[r2SCAN+U] K3CaNi2F9 (space group P-3m1): volume per atom = 14.2 Å³ per atom
[r2SCAN] Y3GeO7 (space group C2221): O 2p orbital occupancy per atom = 4.9, centre of gravity of the occupied O 2p states with respect to the top of the valence band = -1.96 eV
[r2SCAN] BiAuF₆ (space group P4₁2₁2): calculated direct band gap with SOC = 1.89 eV
[r2SCAN+U] K₂CrO₃ (space group C2/c): magnetization M = 0.33 Bohr magnetons per atom
[HSE06] dimanganese diphosphate (Mn₂P₂O₇) (space group P2₁/c): calculated band-gap energy = 5.14 eV
[r2SCAN] Ba₃SrCa (space group Cmcm): volume per atom = 58.8 Å³ per atom
[r2SCAN] Y2PdCu (space group P4/mmm): interband contribution to ε2 at 0.5 eV = 45, interband contribution to ε2 at 0.75 eV = 32, interband contribution to ε2 at 1 eV = 17, interband contribution to ε2 at 1.25 eV = 15, interband contribution to ε2 at 1.5 eV = 10, interband contribution to ε2 at 2 eV = 6.7
[r2SCAN] Hf₂TiSe₄ (space group C2/m): E_form = -1.39 eV/atom
[r2SCAN+U] Li₂CrSnF₆ (space group P1): electron m* at 22° relative to the c axis = 1.6 m_e, electron effective mass at 17° from the b axis = 3.9 m_e, electron mass in a direction 22° away from the perpendicular to the b–c plane = 4.3 m_e
[r2SCAN+rVV10] Ga₃Bi₂ (space group R3̄c): bare conduction-electron plasma energy Ep = 5.01 eV, unscreened plasma energy (minimum over polarisation directions) = 4.61 eV, ħω of the lowest plasmon = 13.19 eV, Q_LSP (−ε′/ε″) at 633 nm = 0.16, solar absorptivity of the opaque material = 30 %, visible light transmission (VLT) through a 10 nm film = 13 %
[r2SCAN] Y₂AuB₂ (space group Cmmm): width of the hyperbolic region = 0.00 eV, interband ε2 averaged over 800–2500 nm = 21
[r2SCAN] SrPtZn₂ (space group R3̄m): volume per atom = 22.0 Å³ per atom